Calculated properties

aqueous oxidation of the Si-H bond of SiH(NH2)2-H (a cluster model of H-rich nitride or polysilazane) by H2O2, reactants plus 3 explicit H2O, etchant conc. 1 M, multistep oxidative route | B3LYP-D4/C-PCM (remark: this method missed its lab check) | G(top) − G(bottom) at 25 °C for the two points that set the ωB97M-V barrier 57.3 kJ/mol
elementary step SiHCl3* → SiHCl2* + Cl* on CoSi2(111) (Si termination) with acac pre-adsorbed at 3.4 per nm², 1.49 nm² cell, acac: acetylacetonate | optB88-vdW//rev-vdW-DF2 (remark: the same calculation in rev-vdW-DF2 missed its lab check on clean surfaces' barriers; the layer has a lower arrangement that the search missed; the barrier may be too high, as the path starts above the reactants' lowest state; counts from the reactant's rearranged layer; the top may be too high, as its layer is in a higher form than the reactant's; the barrier may be too low, as DFT didn't follow the whole path) | apparent activation energy relative to the gas-phase reactant 1.33 eV
hydrolysis of the Ge-Ge bond in GeH2(GeH3)-GeH3 (a cluster model of germanium) in aqueous solution, no further explicit waters, etchant at 1 mol/L, direct path with no adduct | r2SCAN-D4/SMD//B3LYP-D4 (remark: this method missed its lab check) | G_rel of the reactant complex (RC) at 25 °C, with the infinitely separated reactants set to zero 11.4 kJ/mol | TS Gibbs energy relative to the separated reactants at 25 °C (Ge-O formation, Ge-Ge rupture, H transfer) 192.9 kJ/mol | Gibbs free energy of the product complex relative to the separated reactants at 25 °C 34.6 kJ/mol
nitrogen vacancy with an added hydrogen atom near the interface of SiO2 deposited on the polar faces of GaN, 3.9 Å from the SiO2/Ga-face GaN(0001) interface (interface 1), on the GaN side | DFT-HSE06 (remark: one site in one model; shallow levels aren't counted; the passivant doesn't stay bonded at the defect) | charge state with minimum formation energy at the GaN VBM 2 e | stable defect charge state at E_F = E_C of GaN 0.00 e
galena (PbS) (space group Fm-3m), interstitial N | DD-RSH-CAM | shortest N–S bond length, q = 0 1.63 Å | shortest N–S bond length, q = -1 1.68 Å
zinc-blende InP (space group F-43m), P on In's site next to P on In's site, charge +2, Cs symmetry, local vibrational mode: the 9th highest of 12 found about its light atoms, in a phonon gap | DFT-r2SCAN (remark: its lab check passed, but had no case like this; the defect has a further local mode, which wasn't calculated; further local modes may be missing; may depend on the cell's size and k-points) | harmonic frequency ω 198 cm⁻¹
polar Pca2₁ ZrO2 containing Al on 12.5% of cation sites together with compensating O-site vacancies on 3.12% of O sites, +2% biaxially strained (111) film, disorder represented by a single Zr28Al4O62 SQS, concerted polarization flip via Pbcm as the oxygens pass between cations from one side of their plane to the other | r2SCAN+rVV10 (remark: the polar phase is strongly distorted) | mean displacement of the anion sublattice relative to the cation sublattice 0.898 Å | anion effective charge Z_eff averaged over its displacement -2.00 e
diamond cubic Si (space group Fd-3m, No. 227), Bi–Te defect pair (BiSi–TeSi), ground-state configuration in each charge state | DD-r2SCAN | lowest eigenvalue of the elastic dipole tensor in charge state 0 (positive for lattice expansion) 14.3 eV | second-largest principal component of the elastic dipole tensor for charge state 0 (positive if the defect expands the lattice) 14.3 eV | largest eigenvalue of the defect force-dipole tensor at charge 0 (positive when the defect expands the lattice) 18.5 eV
Al4 As1 Sb3 (space group P-43m, No. 215), interstitial Fe (Fe_i), alloy with an ordered atomic arrangement | r2SCAN+rVV10 with HSE06 band edges (remark: a lower state may be missing) | zero-phonon line energy E_ZPL for capture of a hole by the defect with charge 0 1.15 eV | reorganisation energy λ for hole capture by a centre of charge 0 0.18 eV | mean energy of the phonons coupled to hole capture by a centre of charge 0 27 meV | lower bound on the HR factor for hole capture at charge 0 6.7 | classical hole capture barrier (q = 0) 1.28 eV | PL FWHM (300 K, hole capture, initial charge 0) 0.24 eV
wurtzite BeO (space group P63mc), Ir on Be's site | DFT-r2SCAN | QTAIM charge of the Ir atom with the defect in the +3 charge state 1.91 e | QTAIM charge of the Ir atom with the defect in the +2 charge state 1.64 e | QTAIM charge of the Ir atom with the defect in the +1 charge state 1.30 e | QTAIM charge of the Ir atom with the defect in the -1 charge state 0.39 e | QTAIM charge of the Ir atom with the defect in the -2 charge state -0.27 e | QTAIM charge of the Ir atom with the defect in the -3 charge state -1.01 e
aqueous-phase Si–N bond breaking by HF in silicon nitride modeled by the SiF3-N(SiH3)2 cluster, A-type (associative) path, +1 explicit H2O, 1 M etchant | ωB97M-V/SMD//B3LYP-D4 (remark: this method missed its lab check; ωB97M-V's Si-N barriers are far below those from measured etch rates) | gas-phase ΔE_el part of the activation Gibbs energy at 25 °C 64.0 kJ/mol | solvation part of ΔG_act (continuum model, T = 25 °C) -66.7 kJ/mol | zero-point component ΔE_ZPE of the Gibbs activation energy at 25 °C 13.0 kJ/mol | thermal enthalpy component of the free energy barrier at 25 °C -2.9 kJ/mol | ΔG‡ − ΔH‡ at 25 °C (entropic term, −TΔS‡) 52.3 kJ/mol
ferroelectric orthorhombic HfO2, Ti–H defect pair (Ti_Hf–H_i), charge +2, spin 1/2, about C1 symmetry, nucleus: O with 3 Hf at 2.01 to 2.20 Å, 4.97 Å from the atom with the most spin | DFT-HSE06 (remark: the electron may be partly the host's own) | ¹⁷O A-tensor eigenvalue of smallest magnitude -0.15 MHz | principal component of A(¹⁷O) with the second-largest magnitude -0.20 MHz | largest-magnitude principal value of the ¹⁷O hyperfine tensor -10.1 MHz | core-polarisation term of the isotropic ¹⁷O HFCC 2.66 MHz
cubic BAs (space group F-43m, No. 216), interstitial P (P_i), q = +1 | DFT-PBEsol (remark: from a small supercell, whose images affect the defect strongly) | on-site spring constant k_min of phosphorus in the most compliant direction 10.5 eV/Å² | intermediate principal value of the onsite force-constant tensor Φ_ii of the phosphorus atom 18.2 eV/Å² | maximum principal value of the onsite force-constant tensor Φ_ii of the phosphorus atom 26.3 eV/Å²
rutile GeO2 (space group P42/mnm), Ru on Ge's site, charge +1, spin 3/2, about D2h symmetry, nucleus: Ge with 6 O at 1.85 to 1.91 Å, 2.93 Å from the atom with the most spin, mean of 2 alike | DD-PBE0 on HSE06 geometries (remark: the isotropic part lacks core polarization) | a_iso(⁷³Ge) -7.21 MHz | uniaxial part (A∥ − A_iso)/2 of the Ge-73 hyperfine tensor -0.40 MHz
Hf1 O4 Zr1 (space group Pc, No. 7), O–O defect pair (O_i–O_i), polar orthorhombic phase, Hf and Zr in alternate (001) planes, charge +2, at a 3-fold site of O, C1 symmetry, atom: the O with the 3rd shortest nearest-neighbour distance of the defect's 3, with 1 O, 2 Hf and 1 Zr as neighbours | DFT-r2SCAN (remark: the structure may be metastable in r2SCAN) | single-atom spring constant k_max along the stiffest direction with all other atoms clamped 28.3 eV/Å² | intermediate principal value of the onsite force-constant tensor Φ_ii (all other atoms clamped) 19.6 eV/Å² | on-site IFC (softest axis, other atoms fixed) 7.54 eV/Å²
decomposition of surface-bound H2 to 2 surface-bound hydrogen atoms on Ir(211) already carrying 14.6 F per nm², periodic surface cell of 1.09 square nanometres | RPBE//rev-vdW-DF2 (remark: the layer has a lower arrangement that the search missed; the layer rearranges into a higher form than its reference, and a lower one may exist; getting through the layer probably has a higher barrier) | activation energy (E_a) relative to the adsorbed reactant state 0.64 eV | apparent activation energy relative to the gas-phase reactant 0.64 eV
graphene (free-standing) with a six-atom, single-ring hole whose 6 rim atoms each bear one H, plus one S atom | HSE06-D3(BJ) on r2SCAN+rVV10 geometries (remark: r2SCAN+rVV10 missed the one such barrier measured; a trap on the path costs more to leave; partly strain, at r2SCAN+rVV10's lattice constant) | energy barrier for passing through the sheet from the landing site 1.39 eV
Mo_Si defect near the amorphous SiO2/1L MoS2 interface, at a depth of 6.9 Å in amorphous SiO2 from interface 2, 4-fold coordinated by O | TASK (remark: one site in one model; includes a wider rearrangement of the stack; the same calculation in HSE06 missed its lab check) | effective U for charge state 0 3.02 eV
β-Ga2O3 (space group C2/m, No. 12), In–Ga defect pair (In_Ga–Ga_i), ground-state configuration in each charge state | DFT-HSE06 (remark: not checked against measurements) | ΔV_rel (q = +1, E_F = E_V) 29.4 Å³ | V_rel (q = +1, E_F = CBM) 36.8 Å³ | strain derivative of the defect formation energy, dE_f/dε, for biaxial tension in the (001) plane, q = +1, E_F at the VBM -392 meV/% | strain derivative of the defect formation energy under uniaxial tension along [100], charge state +1, Fermi level at the VBM -127 meV/%
wurtzite AlN with 8.33% B and 8.33% Gd on the cation sublattice, stress-free, one Al40B4Gd4N48 SQS, homogeneous ferroelectric reversal along the path through the layered-hexagonal nonpolar reference | DFT-PBEsol (remark: not checked against measurements) | energy barrier for polarization reversal 250.1 meV per formula unit | energy difference between the reversed and initial states at fixed dopant positions -8.6 meV per formula unit
the reaction cyclo[CCCHCHCHCH]* → CCHCHCHCHC* on Si-terminated Mo5Si3(110) | harmonic transition-state theory on r2SCAN+rVV10//rev-vdW-DF2 (remark: the same calculation in rev-vdW-DF2 missed its lab check on barriers) | base-10 logarithm of the forward reaction rate constant in s⁻¹ at 200 °C -3.5 | base-10 logarithm of the forward reaction rate constant in s⁻¹ at 300 °C -0.5 | base-10 logarithm of the forward reaction rate constant in s⁻¹ at 400 °C 1.6 | log10 of the reverse rate constant in s⁻¹ at 300 °C 4.4
Ti5Si3 (space group P63/mcm), Y on Ti's site, the lowest of the inequivalent sites | optB86b-vdW on r2SCAN geometries (remark: not checked against measurements) | solution energy of Y relative to bulk Y and bulk Ti 0.74 eV
W-terminated WC(0001) surface, free of adsorbates, etch step CF4(g) → CF3 (on 3 W) + F (on 1 W) (CF4 breaking its C-F bond), in-plane supercell area: 0.88 nm2 | transition-state theory on r2SCAN+rVV10 (remark: not checked against measurements) | base-10 logarithm of the forward rate per unoccupied site in s⁻¹, from the gas at 1 Torr, 25 °C -17.0 | base-10 logarithm of the forward rate per unoccupied site in s⁻¹, from the gas at 1 Torr, 250 °C -8.0 | base-10 logarithm of the forward rate per unoccupied site in s⁻¹, from the gas at 1 Torr, 600 °C -3.0 | base-10 logarithm of the forward rate constant in s⁻¹ at 25 °C, with the adsorbed state as the initial state -10.5 | base-10 logarithm of the forward rate constant in s⁻¹ at 250 °C, with the adsorbed state as the initial state -0.3
VN (space group P-6m2), Cd migration by the vacancy mechanism, on N's site, paired with a vacancy of N, rich limits set by the pure elements or spontaneous vacancies, ignoring other compounds | RPBE on r2SCAN geometries (remark: the same calculation in r2SCAN missed its lab check; a structure wasn't relaxed in its final electronic state; an upper bound; diffusion in real samples may be far faster) | Q with thermal equilibrium vacancies (V-rich limit) 3.13 eV | Q with thermal equilibrium vacancies (N-rich limit) 5.07 eV